First-principles data

Sr3Sc4O9 (R3) / DFT-r2SCAN / highest mode slope 7.2 cm-1/GPa / highest mode Gruneisen parameter 1.32 / least Gruneisen parameter of modes from 50 cm-1 0.49 / bulk modulus 133 GPa
AuRhSnS3 (Cmcm) / DFT-r2SCAN / highest phonon frequency 389 cm-1
Y<sub>5</sub>Mg<sub>24</sub> (I-43m) / DFT-r2SCAN / vibrational free energy (50 K) 31 meV/atom / vibrational free energy (100 K) 28 meV/atom / vibrational free energy (200 K) 10 meV/atom / vibrational free energy (298 K) -19 meV/atom / vibrational free energy (600 K) -151 meV/atom / vibrational free energy (1000 K) -385 meV/atom
Zn4Be3Si3O12S (P-43n) / DFT-r2SCAN / elastic constant (C11) 203 GPa / elastic constant (C12) 103 GPa / elastic constant (C44) 66.5 GPa
YDS (Pnma) / DFT-r2SCAN / vibrational free energy (50 K) 84 meV/atom / vibrational free energy (100 K) 83 meV/atom / vibrational free energy (200 K) 75 meV/atom / vibrational free energy (298 K) 62 meV/atom / vibrational free energy (600 K) -14 meV/atom / vibrational free energy (1000 K) -166 meV/atom
Nb<sub>3</sub>SeI<sub>3</sub>Br<sub>4</sub> (P3m1) / r2SCAN+rVV10 (remark: without LO-TO splitting) / highest zone-center phonon frequency 323 cm⁻¹
SrV<sub>2</sub>O(PO<sub>4</sub>)<sub>2</sub> (Pnma) / r2SCAN+U and HSE06 / strongest infrared line 1068 cm-1 / strongest infrared line's intensity 1475 km/mol / total infrared intensity 11979 km/mol / highest polar longitudinal frequency 1250 cm-1
AgAu2O4 (I41/a), at 300 K / DFT-r2SCAN / lattice thermal conductivity (a) 15 W/(m K) / lattice thermal conductivity (b) 15 W/(m K) / lattice thermal conductivity (c) 16 W/(m K)
CuHgSI (Pna2<sub>1</sub>) / r2SCAN and r2SCAN+rVV10 / highest polar longitudinal frequency 352 cm-1
BaAgScTe3 (Cmcm), at 300 K / r2SCAN+rVV10 / cubic forces at classical thermal displacements percent of harmonic 23 / four phonon percent of heat carrying phonons scattering 12 / tunnelling percent of conductivity 11
wurtzite MgTe (P63mc) / DFT-r2SCAN / band edge's slope at 300 K (conduction edge at a fixed lattice) -0.43 meV/K / band edge's zero point shift (conduction edge at a fixed lattice) -44 meV / band edge's shift at 300 K (conduction edge at a fixed lattice) -147 meV
rhombohedral Sb (R-3m), at 300 K / r2SCAN+rVV10 / median free path (heat carriers) 34 nm / median speed (heat carriers) 1.7 km/s / median lifetime (heat carriers) 18 ps
DyAgSe<sub>2</sub> (P2<sub>1</sub>2<sub>1</sub>2<sub>1</sub>) / DFT-r2SCAN / elastic constant (C44) 29.5 GPa / elastic constant (C55) 28.5 GPa / elastic constant (C66) 23.1 GPa
Cs2Li3I5 (C2/m) / r2SCAN and r2SCAN+rVV10 / electronic permittivity 3.16 / ionic permittivity 5.50 / refractive index 1.78 / birefringence 0.015 / reflectance below the gap 0.078 / electronic polarisability 37.9 Å³ per formula unit
sulfuric anhydride (P2<sub>1</sub>/c), mobile holes (h⁺) / r2SCAN with spin–orbit coupling / highest power factor over relaxation time (300 K) 7.3 ×10¹⁰ W/(m K² s) / highest power factor over relaxation time (600 K) 11 ×10¹⁰ W/(m K² s) / highest power factor over relaxation time (900 K) 12 ×10¹⁰ W/(m K² s)
Mg<sub>2</sub>AlTaN<sub>4</sub> (Pmn2<sub>1</sub>) / DFT-r2SCAN / mean longitudinal polar phonon 94 meV
KCa<sub>4</sub>(BO<sub>3</sub>)<sub>3</sub> (Ama2) / DFT-r2SCAN / electronic permittivity 2.99 / ionic permittivity 11.6 / refractive index 1.73 / birefringence 0.038 / reflectance below the gap 0.072 / electronic polarisability 18.9 Å³ per formula unit
pekovite (SrSi<sub>2</sub>B<sub>2</sub>O<sub>8</sub>), temp. 300 K / DFT-r2SCAN / frequency below which heat is carried in 100 nm grains (50%) 87 cm-1 / frequency below which heat is carried in 100 nm grains (90%) 384 cm-1
HoP (Fm-3m), electrons / r2SCAN with spin–orbit coupling (remark: The undoped crystal's own electrons and holes change the coefficient by 10 μV/K or more up to 10²⁰ per cm³ at 300 K, up to 10²⁰ at 600 K and up to 10²¹ at 900 K, and the second set's often at heavier doping and lower temperature too. Those values hang on the overlap, and on giving electrons and holes the same relaxation time. r2SCAN can close a real gap. In the DFT code and without spin-orbit coupling, HSE06 gives these bands no gap) / Seebeck coefficient at 600 K (doping 1e+18 per cm³) -9 μV/K / Seebeck coefficient at 600 K (doping 1e+19 per cm³) -9 μV/K / Seebeck coefficient at 600 K (doping 1e+20 per cm³) -11 μV/K / Seebeck coefficient at 600 K (doping 1e+21 per cm³) -26 μV/K
BaCu<sub>4</sub>VO(PO<sub>4</sub>)<sub>4</sub> (P42<sub>1</sub>2) / r2SCAN+U / energy above hull 0.0 meV/atom / density 4.24 g/cm³
CuFO3Sb (No. 2) / DFT-r2SCAN / rms displacement at 298 K (Cu, a) 0.100 Å / rms displacement at 298 K (Cu, b) 0.087 Å / rms displacement at 298 K (Cu, c) 0.069 Å / rms displacement at 298 K (Sb, a) 0.067 Å / rms displacement at 298 K (Sb, b) 0.073 Å / rms displacement at 298 K (Sb, c) 0.061 Å
VSiO(PO<sub>4</sub>)<sub>2</sub> (P4/ncc) / r2SCAN+U and HSE06 / static dielectric constant 5
BiIn<sub>2</sub>SbO<sub>8</sub> (Cmmm) / DFT-r2SCAN / electron Frohlich coupling 0.791 / electron polaron binding 46 meV / electron polaron mass 0.20 m_e / hole Frohlich coupling 2.50 / hole polaron binding 149 meV / hole polaron mass 2.8 m_e
SrGeRuO<sub>5</sub> (C2/c), temp. 600 K / DFT-r2SCAN / lattice thermal conductivity within one 100 nm grain (a) 2.5 W/(m K) / lattice thermal conductivity within one 100 nm grain (b) 2.1 W/(m K) / lattice thermal conductivity within one 100 nm grain (c) 2.3 W/(m K)